Simulation summary

orthorhombic Ni₃Cu in #65 by WC → magnetic moment per atom 0.35 μ_B/atom
orthorhombic RbMn₃NbO₉ in #31 by DFT (r2SCAN) → magnetic moment per atom 0.64 μ_B/atom
Fe3SSe2 in P63/mmc by DFT (PBEsol) (remark: doubtful) → magnetic moment per atom 0.05 μ_B/atom
trigonal VReS₃Se in #156, lattice parameters set to SnReS₃Se values by PBE+D3(BJ) → magnetic moment per atom 0.13 μ_B/atom
monoclinic CdMnTe₂ in #8, sheared by +1.5% between the [100] and [010] axes by DFT (PBEsol) → magnetic moment per atom 0.00 μ_B/atom
tetragonal TiVFe₂ in #123 by DFT (PBE) → magnetic moment per atom 0.17 μ_B/atom
dhcp Co in P63/mmc by DFT (PBE) → magnetic moment per atom 1.64 μ_B/atom; vs lab value: Co (fcc, Fm-3m): saturation moment per atom 1.7 μB (approximate value)
VSSe, 2D sheet by DFT (LDA) → magnetic moment per atom 0.06 μ_B/atom
LiFeS2O8 in C2/m, -1.5% biaxial strain in the (100) plane by DFT (PBEsol) → magnetic moment per atom 0.42 μ_B/atom
Y2MnFeO6 in P-6m2, at 8 GPa by DFT (PBEsol) (remark: not the ground state) → magnetic moment per atom 0.78 μ_B/atom
hexagonal Sc₂V in #187 by revPBE → magnetic moment per atom 0.26 μ_B/atom
tetragonal CaMnBi₂ in #129 by DFT (r2SCAN) → magnetic moment per atom 0.00 μ_B/atom